{"formula": "rutile tin dioxide", "case": "Mo dopant on a Sn site, charge 0, spin 1, about C2h symmetry, nucleus: O with 2 Sn at 2.05 to 2.06 Å and 1 Mo at 2.06 Å, 2.06 Å from the atom with the most spin, mean of 2 alike", "xc": "DFT-HSE06", "oxygen-17 hyperfine interaction tensor eigenvalue closest to zero [MHz]": 2.07, "intermediate-magnitude principal value of the ¹⁷O hyperfine tensor [MHz]": -3.78, "oxygen-17 hyperfine interaction tensor eigenvalue farthest from zero [MHz]": 5.18, "core correction A1c to the ¹⁷O Fermi-contact hyperfine coupling [MHz]": 1.75}
{"formula": "a-GaZnO (Ga:Zn = 1:2)", "case": "Zn atom (bonded to 4 O at 1.94 to 2.05 Å), defect-free, quenched sample 5", "xc": "HSE06 on r2SCAN geometries", "remark": "such values missed their lab check; a learned potential made the glass", "C_Q(⁶⁷Zn) [MHz]": 29.3}
{"formula": "α-cristobalite SiO2(101) with a single-silanol density of 4.9 nm⁻²", "case": "reaction O-H* + Pd(acac)2 → O-Pd(acac)* + Hacac (first ligand exchange), 1.63 nm² cell", "xc": "r2SCAN+rVV10", "length of the newly formed Pd–O bond in the product [Å]": 1.96}
{"formula": "a-GaZnO (Ga:Zn = 5:1)", "case": "O atom (bonded to 1 Ga and 2 Zn; to 2 Ga and 1 Zn without the defect; 3.75 Å from the defect) at an O vacancy (charge +2; the missing O was bonded to 2 Ga and 1 Zn; nearest metals Ga at 2.1 Å, Ga at 2.5 Å, Zn at 2.6 Å, Ga at 2.9 Å and Ga at 3.3 Å)", "xc": "DFT-r2SCAN", "remark": "not checked against measurements; a learned potential made the glass; includes a lasting rearrangement of the glass; without the cell's charged background, about 0.2 eV higher per unit of positive charge; with the core hole its sign may differ", "O 1s XPS binding energy shift (initial-state approximation) referenced to the mean of all O sites in the defect-free film [eV]": -0.24, "O 1s binding energy shift without final-state effects, relative to the same atom in the absence of the defect [eV]": -0.30}
{"formula": "HfZrO4", "sg": "Pc", "case": "W on Hf's site next to interstitial O, polar orthorhombic phase, Hf and Zr in alternate (001) planes, charge -1, spin 1/2, about C1 symmetry, nucleus: Zr with 7 O at 2.05 to 2.28 Å, 3.48 Å from the atom with the most spin", "xc": "PBEsol on HSE06 geometries", "remark": "hardly checked against measurements for such a metal; the isotropic part lacks core polarization", "axial hyperfine parameter b of ⁹¹Zr (defined by A∥ = a + 2b) [MHz]": -1.11}
{"formula": "bare Ir(111) surface", "case": "ordered monolayer of the phosphonic acid C18H39O3P (R-PO(OH)2 → RPO3* + H2, R = octadecyl), 4.49 molecules per nm², 2 per cell", "xc": "rev-vdW-DF2", "remark": "this kind of calculation missed its lab check", "height of the monolayer's topmost atom above that of the uncoated surface, excluding hydrogen atoms [Å]": 20.5}
{"formula": "orthorhombic antimony triselenide", "sg": "Pnma", "case": "Ni interstitial", "xc": "r2SCAN+rVV10 with HSE06 band edges", "remark": "a lower state may be missing; a further charge may be stable; a charge may not be stable", "q_max (stable charge states) [e]": 2}
{"formula": "a-InZnO (In:Zn = 1:1)", "case": "H atom (of a hydroxyl; nearest O at 0.990 and 1.70 Å; its O has Zn at 2.13 Å (which has 4 O), In at 2.24 Å (6 O), In at 2.40 Å (5 O)) at interstitial H (charge +1; as a hydroxyl; nearest metals Zn at 2.2 Å, In at 2.6 Å, In at 2.7 Å, In at 2.7 Å and In at 2.9 Å)", "xc": "DFT-r2SCAN", "remark": "such values missed their lab check, which had only other elements; a learned potential made the glass", "C_Q (e²qQ/h) of ²H [MHz]": 0.217, "EFG asymmetry parameter η": 0.06}